Computed values

At the HSE06 on r2SCAN+rVV10 geometries level, wurtzite AlN with 4.17% Mg and 2.08% V on the cation sublattice (stress-free, one quasi-random Al45Mg2VN48 cell, lowest unconstrained path found for polarization reversal in 48 formula units) shows a theoretical band gap (at the transition state) of 2.58 eV.
According to r2SCAN+rVV10//rev-vdW-DF2, the reaction SiCl* → Cl* + Si* on Si-terminated tetragonal MoSi2(112) precovered with 4.8 Si per nm² (1.24 nm² cell) (remark: the same calculation in rev-vdW-DF2 missed its lab check on clean surfaces' barriers; the barrier may be far too high, as the path may not begin at the reactant's lowest pose; the surface itself rearranges; a lower path, on which other bonds change too, may exist) has a forward activation barrier from the adsorbed reactant of 1.23 eV.
At the DFT (r2SCAN) level, one impact of a neutral 5 eV F atom on pristine monoclinic HfO<sub>2</sub>(-111) (incident along the normal, aimed at a point 0.1 Å from the highest Hf atom, on a line that passes 1.69 Å from O at the top and 0.10 Å from Hf 0.9 Å below the top, slab at 0 K, at the moment of the greatest force on the projectile) (remark: not checked against measurements; one trajectory, not a mean) shows a potential energy referenced to the undisturbed surface and a distant projectile of 4.04 eV.
According to ωB97M-V//PBE0-D3(BJ), the gas-phase reaction [Rh(CO)4]2 → 2 Rh(CO)4 (remark: not checked against measurements; unsure, as CCSD(T) disagrees; the dimer is a loose pair) has a ΔH<sub>diss</sub> at 298 K of 156.7 kJ mol⁻¹, a Δ<sub>r</sub>G (298 K, 1 bar) of 98 kJ mol⁻¹, a Δ<sub>r</sub>G (500 K, 1 bar) of 54 kJ mol⁻¹ and a Δ<sub>r</sub>G (700 K, 1 bar) of 12 kJ mol⁻¹.
According to ωB97M-V/SMD//B3LYP-D4 with no outer waters, the neutral complex [Zr(C<sub>2</sub>H<sub>5</sub>O<sub>2</sub>)(OH)<sub>3</sub>(H<sub>2</sub>O)] in water (distorted octahedral, singlet, ligand bound by 1 alcohol O and 1 alcohol OH, protonated at coordinated alcohol O; ligand, in any protonation state: ethylene glycol) has an intrinsic atomic orbital (IAO) charge of the Zr atom of 1.69 e, an intrinsic atomic orbital charge on the ethylene glycol ligand of -0.35 e, an IAO charge per coordinated OH group (avg.) of -0.49 e, a net IAO charge on the coordinated water molecule of 0.15 e and an IAO charge on the most positive H of 0.433 e.
According to TASK, an As dangling bond (backed by two Ga and one In) near the interface of Al2O3 on In0.5Ga0.5As(110) (1.0 Å into the In0.5Ga0.5As from interface 2, the lower (110) face of In0.5Ga0.5As against Al2O3) (remark: one site in one model; one charge is only metastable; the same calculation in HSE06 failed its lab check on Si and SiC) has a Fermi level position above the In<sub>0.5</sub>Ga<sub>0.5</sub>As VBM where the stable charge state changes between 0 and -1 of -0.20 eV.
According to DFT (r2SCAN), an interstitial O<sub>2</sub> molecule in a-InGaZnO of composition In:Ga:Zn = 1:4:1 (at a site beside a void where it rests at charge 0 as a triplet O2 molecule, with O bonded to no metal, and O bonded to no metal, Fermi level at the conduction band minimum, against O2 gas) (remark: a learned potential made the glass; not checked against measurements, and a related check on crystals missed; without dispersion; one site in one model) has a formation energy of the defect in the 0 charge state of 0.24 eV, a formation energy of the defect in the -1 charge state of 0.37 eV and a formation energy of the defect in the -2 charge state of -0.32 eV.
According to PBE0-D3(BJ)//ωB97X-D3(BJ), the gas-phase dissociative electron attachment e⁻ + MoCpBr → MoBr⁻ + Cp (remark: not checked against measurements) has a thermochemical threshold at 0 K of 2.42 eV.
At the binary-encounter-Bethe (BEB) theory on Hartree-Fock orbitals with an ωB97M-V threshold level, gaseous Bi(OH)3 (name: trihydroxobismuth) (remark: not checked against measurements) shows a maximum total ionisation cross section by electron impact of 8.99 Å² and a peak position of the electron-impact ionization cross section of 86 eV.
According to PBEsol ΔSCF on r2SCAN+rVV10 geometries, a Cl atom (bonded to Zr, and to Ga of the surface) of intact adsorbed ZrCl4 on clean amorphous InGaZnO<sub>4</sub> surface (coverage 0.86 per nm²) (remark: not checked against measurements; one small patch, and a learned potential made the glass) has a Cl 2p3/2 XPS chemical shift referenced to the Cl atom bonded to Zr in the free ZrCl<sub>4</sub> molecule of -1.41 eV.
According to ωB97M-V//r2SCAN+rVV10 with a CCSD(T) cluster correction, the etch step (*N)2(*NH)SiF + H2O(g) → (*N)2SiF(OH)···*NH2 (H2O adding across the Si-N back bond (to *NH)) on Si<sub>3</sub>N<sub>4</sub>(0001) (β phase) covered by NH<sub>2</sub> at 6.0 per nm² and NH at 6.0 per nm² (1.50 nm² cell) (remark: r2SCAN+rVV10 missed its lab check on barriers) has an activation energy from the adsorbed state of 1.90 eV, a saddle-point energy relative to the separated reactants of 1.49 eV and a barrier height for the reverse reaction of 0.81 eV.
According to DFT (r2SCAN), Mg interstitial migration in orthorhombic titanium disilicide (Fddd, orthorhombic) (axes a < b < c) has a net Bader charge of the Mg atom in the transition state of 1.54 e, a magnetic moment of Mg at the transition state of 0.0 μB, a V<sub>rel</sub> (saddle point) of 25.8 Å3, a nearest magnesium-silicon distance at the transition state of 2.31 Å and a nearest magnesium-titanium distance at the transition state of 2.50 Å.
At the r2SCAN+rVV10 level, a top Hf atom (originally bonded to already come out onto the surface, 6.3 Å from its site, and has 6 F) carrying 1 Cl (the surface has 1 F fewer) on fluorinated (-111) facet of m-HfO<sub>2</sub> carrying 18.3 F per square nanometre (in a rebuilt form of the surface, 1.31 nm² cell) (remark: the surface has many rebuilt forms, and lower ones may exist; the surface is metastable, as it has a lower form) shows a Bader partial charge on the hafnium atom of 2.77 e, an outward movement of the Hf atom of 0.00 Å, a minimum Hf-surface bond length of 2.18 Å and a residual coordination number of the Hf atom to the surface of 3.
According to rev-vdW-DF2, surface decomposition of SiHF<sub>2</sub>* to SiF<sub>2</sub>* + H* on the Si termination of Mo<sub>3</sub>Si(110) (remark: this method missed its lab check) has a forward activation barrier from the adsorbed reactant of 0.40 eV.
According to a collision-limit estimate on r2SCAN-D4//PBE0-D3(BJ) with Lindemann falloff, the gas-phase reaction Al(N(CH3)2)(CH3)2 → Al(CH3)2 + N(CH3)2 (remark: not checked against measurements) has a log₁₀ k<sub>ub</sub> (s⁻¹), upper bound at T = 300 °C and p(N<sub>2</sub>) = 100 Pa of -14.0.
According to rev-vdW-DF2, the reaction Co(NO)* → Co* + NO* on Al/Co-terminated CoAl(110) (remark: this method puts whole depositions too far uphill; the program warned about an electronic state) has a ΔE<sub>rxn</sub> (species adsorbed separately) of -0.09 eV.
According to PBE0-D3(BJ) on r2SCAN+rVV10 geometries, one CO molecule in a-SiO<sub>2</sub> (normal density, bond-switching model) (at one cell's lowest site, centred 3 Å from the nearest atom of the undisturbed glass, closest contact C to O 2.97 Å) (remark: not checked against measurements; the glass is a bond-switching model) has a solution energy (relative to the free gas, negative if bound) of -0.32 eV.
According to HSE06 on r2SCAN+rVV10 geometries, (Lu, Nb) co-doped monoclinic HfO<sub>2</sub> (P21/c) with 12.5% Lu and 12.5% Nb on the cation sites (stress-free, one quasi-random Hf24Lu4Nb4O64 cell) (remark: not checked against measurements) has a HOMO energy relative to the polar Pca2_1 phase, anion-aligned of 0.01 eV and a lowest unoccupied level relative to that of the polar Pca21 phase, aligned at the anions of -0.19 eV.
At the rev-vdW-DF2 level, Te_S in free-standing monolayer 1T-ZrS<sub>2</sub> shows a lowest-energy charge state for a mid-gap Fermi level of 0.00 e.
According to PBEsol on HSE06 geometries, an O interstitial defect (O<sub>i</sub>) in aluminium nitride (charge -1, spin 1/2, about Cs symmetry, nucleus: Al with 4 N at 1.84 to 1.89 Å, 3.68 Å from the atom with the most spin, mean of 2 alike) (remark: this charge is never the stable one; the isotropic part lacks core polarization) has an isotropic component of the aluminum-27 hyperfine interaction of 3.03 MHz and a ²⁷Al anisotropic hyperfine constant b (A∥ = a + 2b) of 1.26 MHz.
At the ωB97X-D3(BJ) level, the silyl-transfer reaction Zn(C<sub>2</sub>H<sub>5</sub>)<sub>2</sub> + SiHCl<sub>3</sub> → Zn(SiCl<sub>3</sub>)(C<sub>2</sub>H<sub>5</sub>) + C<sub>2</sub>H<sub>6</sub> in the gas phase shows a singlet TS entropy relative to isolated reactants (T = 298 K, p = 1 bar) of -163.4 J/(mol K) and a ΔZPVE from the separated reactants to the singlet TS of -5.9 kJ mol⁻¹.
According to RPBE//rev-vdW-DF2, AlCl on Al-terminated theta-CuAl<sub>2</sub>(001) (1.46 nm² cell) (remark: not checked against measurements) has a ΔE<sub>ads</sub> per adsorbate (mean, 0.7 nm^-2, negative = exothermic) of -1.33 eV, a ΔE<sub>ads</sub> per adsorbate (mean, 2.7 nm^-2, negative = exothermic) of -1.60 eV, a ΔE<sub>ads</sub> per adsorbate (mean, 4.1 nm^-2, negative = exothermic) of -1.51 eV, a ΔE<sub>ads</sub> per adsorbate (mean, 8.2 nm^-2, negative = exothermic) of -1.48 eV, a ΔE<sub>ads</sub> per adsorbate (mean, 8.9 nm^-2, negative = exothermic) of -1.34 eV and a ΔE<sub>ads</sub> per adsorbate (mean, 9.6 nm^-2, negative = exothermic) of -1.25 eV.
At the HSE06 ΔSCF on r2SCAN geometries level, a Zn atom (neighbours O at 1.97, 2.02 and 2.06 Å; H at 1.62 Å; nearest metal Zn at 2.69 Å; 1.62 Å from the defect) at interstitial H (charge -1; as H on metal; nearest metals Zn at 1.6 Å, Zn at 1.7 Å, Zn at 3.2 Å, Zn at 3.2 Å and Zn at 3.2 Å) in amorphous Ga-Zn oxide (Ga:Zn = 1:5) (remark: not checked against measurements; a learned potential made the glass; usually not the lowest form at this charge; without the cell's charged background, about 0.2 eV higher per unit of positive charge) shows a Zn 2p XPS binding energy shift vs. the mean over Zn atoms in the defect-free film of 0.33 eV.
According to PBEsol ΔSCF on r2SCAN+rVV10 geometries, a C atom (bonded to 3 H and C) of intact adsorbed EtI on bare Cu(111) surface (coverage 1.14 per nm²) (remark: not checked against measurements) has a core-level C 1s binding-energy shift (relative to C bonded to 3 H and C in gaseous EtI, after adding the adsorbate-free surface's work function) of -1.18 eV.